Calculated properties

Calculations on Sr$_{2}$PtAg$_{3}$Sn$_{4}$ in P-4m2, #115 with r²SCAN yield a states at the Fermi level per eV per atom of its element (Sr 4d) of 0.44, a states at the Fermi level per eV per atom of its element (Pt 5d) of 0.40, a states at the Fermi level per eV per atom of its element (Ag 4d) of 0.071, a states at the Fermi level per eV per atom of its element (Sn 5s) of 0.068 and a states at the Fermi level per eV per atom of its element (Sn 5p) of 0.54.
With r²SCAN+rVV10, we obtain for Ba3SrSb3 in P213 a states at the Fermi level per eV per atom of its element (Ba 5d) of 0.35, a states at the Fermi level per eV per atom of its element (Sr 4d) of 0.41, a states at the Fermi level per eV per atom of its element (Sb 5s) of 0.010 and a states at the Fermi level per eV per atom of its element (Sb 5p) of 1.81.
Calculations on V$_{5}$Zn in Cmmm, #65 with r²SCAN yield a states at the Fermi level per eV per atom of its element (V 3d) of 0.82 and a states at the Fermi level per eV per atom of its element (Zn 3d) of 0.021.
With r²SCAN, we obtain for Pd$_{8}$Sb in I4/mmm, #139 a states at the Fermi level per eV per atom of its element (Pd 4d) of 0.99, a states at the Fermi level per eV per atom of its element (Sb 5s) of 0.15 and a states at the Fermi level per eV per atom of its element (Sb 5p) of 0.22.
Calculations on Cr3NiB2 in Fmm2 with r²SCAN yield a states at the Fermi level per eV per atom of its element (Cr 3d) of 0.59, a states at the Fermi level per eV per atom of its element (Ni 3d) of 0.43 and a states at the Fermi level per eV per atom of its element (B 2p) of 0.10.
With r²SCAN, we obtain for Y$_{5}$Ru$_{2}$ in C2/c, #15 a states at the Fermi level per eV per atom of its element (Y 4d) of 0.77 and a states at the Fermi level per eV per atom of its element (Ru 4d) of 0.30.
Calculations on Hf$_{2}$Co$_{3}$Si in P6$_{3}$/mmc, #194 with r²SCAN yield a states at the Fermi level per eV per atom of its element (Hf 5d) of 0.51, a states at the Fermi level per eV per atom of its element (Co 3d) of 0.83 and a states at the Fermi level per eV per atom of its element (Si 3p) of 0.35.
Calculations on LaMgPdCu in R3m, #160 with r²SCAN yield a states at the Fermi level per eV per atom of its element (La 5d) of 1.01, a states at the Fermi level per eV per atom of its element (La 4f) of 0.098, a states at the Fermi level per eV per atom of its element (Pd 4d) of 0.12 and a states at the Fermi level per eV per atom of its element (Cu 3d) of 0.059.
With r²SCAN, we obtain for Pd$_{14}$PtCu in Amm2, #38 a states at the Fermi level per eV per atom of its element (Pd 4d) of 1.15, a states at the Fermi level per eV per atom of its element (Pt 5d) of 1.38 and a states at the Fermi level per eV per atom of its element (Cu 3d) of 0.33.
With r²SCAN, we obtain for LaMg$_{2}$Zn$_{2}$Ga$_{2}$ in R-3m, #166 a states at the Fermi level per eV per atom of its element (La 5d) of 0.70, a states at the Fermi level per eV per atom of its element (La 4f) of 0.061, a states at the Fermi level per eV per atom of its element (Zn 3d) of 0.007, a states at the Fermi level per eV per atom of its element (Ga 4s) of 0.006 and a states at the Fermi level per eV per atom of its element (Ga 4p) of 0.19.
Calculations on Ba$_{2}$Pd$_{7}$ in R-3m, #166 with r²SCAN yield a states at the Fermi level per eV per atom of its element (Ba 5d) of 0.16 and a states at the Fermi level per eV per atom of its element (Pd 4d) of 0.80.
Calculations on In$_{3}$Sn$_{4}$Te$_{8}$ in C2/m, #12 with r²SCAN+rVV10 yield a states at the Fermi level per eV per atom of its element (In 5s) of 0.23, a states at the Fermi level per eV per atom of its element (In 5p) of 0.11, a states at the Fermi level per eV per atom of its element (Sn 5s) of 0.19, a states at the Fermi level per eV per atom of its element (Sn 5p) of 0.15, a states at the Fermi level per eV per atom of its element (Te 5s) of 0.014 and a states at the Fermi level per eV per atom of its element (Te 5p) of 0.34.
Calculations on SrCa2 in P-3m1 with r²SCAN yield a states at the Fermi level per eV per atom of its element (Sr 4d) of 0.96 and a states at the Fermi level per eV per atom of its element (Ca 3d) of 0.63.
With r²SCAN+U+rVV10, we obtain for RbAgMn$_{2}$Br$_{8}$ in P-3, #147 a states at the Fermi level per eV per atom of its element (Ag 4d) of 0.18, a states at the Fermi level per eV per atom of its element (Mn 3d) of 0.093 and a states at the Fermi level per eV per atom of its element (Br 4p) of 0.25.
With r²SCAN, we obtain for RhPdPt$_{2}$ in R-3m, #166 a states at the Fermi level per eV per atom of its element (Rh 4d) of 1.51, a states at the Fermi level per eV per atom of its element (Pd 4d) of 0.92 and a states at the Fermi level per eV per atom of its element (Pt 5d) of 0.99.
Calculations on ZrNiRuAl in F-43m, #216 with r²SCAN yield a states at the Fermi level per eV per atom of its element (Zr 4d) of 0.50, a states at the Fermi level per eV per atom of its element (Ni 3d) of 0.77, a states at the Fermi level per eV per atom of its element (Ru 4d) of 0.50 and a states at the Fermi level per eV per atom of its element (Al 3p) of 0.28.
With r²SCAN, we obtain for Au$_{2}$PdSn in F-43m, #216 a states at the Fermi level per eV per atom of its element (Au 5d) of 0.11, a states at the Fermi level per eV per atom of its element (Pd 4d) of 0.33, a states at the Fermi level per eV per atom of its element (Sn 5s) of 0.25 and a states at the Fermi level per eV per atom of its element (Sn 5p) of 0.39.
Calculations on HfPtCu in Cmcm with r²SCAN yield a states at the Fermi level per eV per atom of its element (Hf 5d) of 0.50, a states at the Fermi level per eV per atom of its element (Pt 5d) of 0.13 and a states at the Fermi level per eV per atom of its element (Cu 3d) of 0.091.
With r²SCAN, we obtain for La$_{2}$ScPd$_{3}$Ga$_{4}$ in P-4m2, #115 a states at the Fermi level per eV per atom of its element (La 5d) of 0.82, a states at the Fermi level per eV per atom of its element (La 4f) of 0.12, a states at the Fermi level per eV per atom of its element (Sc 3d) of 1.17, a states at the Fermi level per eV per atom of its element (Pd 4d) of 0.27, a states at the Fermi level per eV per atom of its element (Ga 4s) of 0.048 and a states at the Fermi level per eV per atom of its element (Ga 4p) of 0.66.
With r²SCAN, we obtain for Ti2NiPdCu2Ga2 in P-4m2 a states at the Fermi level per eV per atom of its element (Ti 3d) of 0.87, a states at the Fermi level per eV per atom of its element (Ni 3d) of 0.38, a states at the Fermi level per eV per atom of its element (Pd 4d) of 0.16, a states at the Fermi level per eV per atom of its element (Cu 3d) of 0.13, a states at the Fermi level per eV per atom of its element (Ga 4s) of 0.011 and a states at the Fermi level per eV per atom of its element (Ga 4p) of 0.19.
Calculations on CaIr$_{2}$Ge$_{2}$ in P4/nmm, #129 with r²SCAN yield a states at the Fermi level per eV per atom of its element (Ca 3d) of 0.29, a states at the Fermi level per eV per atom of its element (Ir 5d) of 0.39, a states at the Fermi level per eV per atom of its element (Ge 4s) of 0.048 and a states at the Fermi level per eV per atom of its element (Ge 4p) of 0.32.
Calculations on Hf$_{4}$CoCuP$_{2}$ in Pm, #6 with r²SCAN yield a states at the Fermi level per eV per atom of its element (Hf 5d) of 0.63, a states at the Fermi level per eV per atom of its element (Co 3d) of 0.63, a states at the Fermi level per eV per atom of its element (Cu 3d) of 0.12 and a states at the Fermi level per eV per atom of its element (P 3p) of 0.079.
Calculations on SrRu$_{2}$AsP in I4mm, #107 with r²SCAN yield a states at the Fermi level per eV per atom of its element (Sr 4d) of 0.14, a states at the Fermi level per eV per atom of its element (Ru 4d) of 0.45, a states at the Fermi level per eV per atom of its element (As 4s) of 0.027, a states at the Fermi level per eV per atom of its element (As 4p) of 0.21 and a states at the Fermi level per eV per atom of its element (P 3p) of 0.20.
Calculations on AuGaTe$_{3}$ in P-1, #2 with r²SCAN+rVV10 yield a states at the Fermi level per eV per atom of its element (Au 5d) of 0.018, a states at the Fermi level per eV per atom of its element (Ga 4s) of 0.005, a states at the Fermi level per eV per atom of its element (Ga 4p) of 0.007, a states at the Fermi level per eV per atom of its element (Te 5s) of 0.002 and a states at the Fermi level per eV per atom of its element (Te 5p) of 0.052.